Simulation summary

| compound | space group | theory | result |
|---|---|---|---|
| AuHf$_{2}$Ta | P4/mmm | DFT-r2SCAN | colour parameter L* 78; CIE a* 0.00; yellowness (b*) 5; C*$_{ab}$ 5 |
| Al$_{3}$AuHf$_{3}$NiPd | P$\bar{6}$ | DFT-r2SCAN | imaginary part of the interband dielectric function at 0.5 eV 31; imaginary part of the interband dielectric function at 0.75 eV 36; imaginary part of the interband dielectric function at 1 eV 35; imaginary part of the interband dielectric function at 1.25 eV 37; imaginary part of the interband dielectric function at 1.5 eV 28; imaginary part of the interband dielectric function at 2 eV 22 |
| La$_{2}$Si$_{4}$W$_{3}$ | P2$_{1}$/c | DFT-r2SCAN | R at λ = 450 nm 48 %; R at λ = 550 nm 47 %; R at λ = 633 nm 49 %; R at λ = 650 nm 50 % |
| AuBr$_{6}$InTl$_{2}$ | P1 | r²SCAN+rVV10 | electron effective mass at 21° from [10$\bar{1}$] 0.47 m₀; electron effective mass at 4° from [111] 0.50 m₀; electron effective mass at 17° from [01$\bar{1}$] 0.70 m₀ |